HISS gives carbon substituting for oxygen near the interface of amorphous Al2O3 on amorphous InGa3Zn2O8 (1.8 Å into the amorphous InGa3Zn2O8 from interface 1) (remark: one site in one model; shallow levels aren't counted; includes a wider rearrangement of the stack; its depth differs with its charge) a charge state stable throughout the band gap of amorphous InGa3Zn2O8 of 6 e.